Calculated properties

With transition-state theory on ωB97M-V//r²SCAN+rVV10, we obtain for the reaction [C4H9S]* + HfCp2Me2 → Me* + [C4H9S]Hf(C5H5)2Me (HfCp2Me2 = bis(cyclopentadienyl)dimethylhafnium) at a full inhibitor layer of butanethiol (bound by BuSH + OH* → C4H9S* + H2O; 3.3 per nm²), less one molecule per cell, on a-HfO2 with a surface OH coverage of 6.7 per nm² (lateral cell area 1.19 nm², under 10 Pa of gas) (remark: not checked against measurements; an unconfirmed saddle; one patch of a glass that a learned potential made; with estimated vibrations) a log10 of the rate constant from the adsorbed state in s⁻¹ at 250 °C of 0.7. With transition-state theory on HSE06-D3(BJ)//r²SCAN+rVV10, we obtain for the reaction O-H* + MoCl5 → O-MoCl4* + HCl at a full inhibitor layer of butylphosphonic acid (bound by BuPO3H2 + OH* → PC4H10O3* + H2O; 1.4 per nm²), less one molecule per cell, on a-WO3 with 4.1 OH/nm² (W native oxide model) (lateral cell area 1.46 nm², under 10 Pa of gas) (remark: not checked against measurements; one patch of a glass that a learned potential made; with estimated vibrations) a log10 of the rate constant from the adsorbed state in s⁻¹ at 400 °C of 6.7.